Computed values

[DFT (r2SCAN)] RuTeSe (P21/c): CBM effective mass = 0.88 m_e